trigonal YSc4AlN6 in P-3m1
functional: r2SCAN meta-GGA
elastic constant C13: 93.29 GPa
elastic constant C33: 450.8 GPa
elastic constant C44: 144.2 GPa
isotropic Poisson ratio (VRH): 0.218
longitudinal wave speed cL in a polycrystal: 9.347 km s⁻¹
vt (polycrystal): 5.610 km s⁻¹

trigonal ZrSnPt3Se10 in P3m1, at 6 GPa
functional: r²SCAN+D3(BJ)
DOS within ~0.4 eV of EF: 0.152 states/eV per atom

tetragonal BaSr2Zn in P4/mmm
functional: DFT (PBEsol)
a-axis lattice constant: 3.955 Å
cell length c: 10.40 Å
mass density: 3.856 g cm⁻³
average nearest-neighbor distance ⟨dNN⟩: 3.493 Å

trigonal TlIrTe2 in P-3m1, constrained to the KIrTe2 lattice
functional: HSE06 hybrid DFT
remark: without LO-TO splitting
highest Γ-point phonon frequency: 183 cm⁻¹

rhombohedral PdPbBr6 in R-3m
functional: DD-r²SCANH
theoretical band gap: 0.98 eV

tetragonal Ca4AuCu in I422, ε_biax = -2% in the (001) plane
functional: r2SCAN meta-GGA
strain component in the direction normal to (001): 1.317 %

tetragonal Ti4MoCo3 in P4/mmm
functional: r2SCAN meta-GGA
DOS within ~0.2 eV of EF: 0.904 states/eV per atom

orthorhombic ordered Rb0.5Li0.5F in Cmcm
functional: DFT (PBEsol)
remark: without LO-TO splitting
highest Γ-point phonon frequency: 501 cm⁻¹

orthorhombic Ba2GeSe4 in Ama2
functional: TASK
remark: doubtful
hole effective mass mh* harmonically averaged over directions: 0.734 m0

hexagonal TiWS2Te2 in P-6m2
functional: r²SCAN+rVV10
largest single-site spin moment (m_max): 0.099 μ_B

orthorhombic Sr2GaSi3 in Pmm2
functional: DFT (PBEsol)
DOS within ~0.2 eV of EF: 0.417 states/eV per atom
free-carrier plasma energy averaged over all directions: 4.401 eV
orientation-averaged ρλ product: 17.05 10⁻¹⁶ Ω m²

rhombohedral MgHf2C in R3m
functional: HSEsol
DOS within ~0.2 eV of EF: 0.458 states/eV per atom
average electron speed at the Fermi level: 4.484 10⁵ m/s

Na2SrBiF in P4/mmm
functional: AK13
me*: 0.31 m0

rhombohedral ordered Sn0.125Si0.875 in R3
functional: PET-OMAD-S (machine-learned potential)
average volume per atom: 19.1 Å³ per atom

Mg2Cd2SSe3 in P3m1
functional: HSE06 hybrid DFT
remark: without LO-TO splitting
highest Γ-point phonon frequency: 355 cm⁻¹

BaAl2S4 in I422
functional: PET-MAD-S 1.6 (machine-learned potential)
remark: without LO-TO splitting
highest Γ-point phonon frequency: 519 cm⁻¹